DFT (r2SCAN) predicts that GaAl2 (space group No. 62) has a shear modulus μ of 22.7 GPa, an elastic modulus of 62.2 GPa, a Poisson's ratio of 0.37, a ρ_calc of 4.21 g/cm^3, a B of 79.6 GPa and an A^U of 0.24.